DFT results

formula; theory; result
Zn(0001)/Ta-terminated Ta2N(10−11) (ε-Fe2N structure); r²SCAN+rVV10; "work of interfacial separation per unit area 3.19 J/m^2; Wad (capped at 2γ_metal) 1.15 J/m^2; Young contact angle θY 0 deg; film–substrate separation 1.67 angstrom"
film of CaCd2As2(10-11) on PbS(100); r²SCAN+rVV10; "interface separation energy 0.741 J/m^2; smallest cross-interface atomic separation 2.64 angstrom; potential step due to the interface dipole 0.234 eV"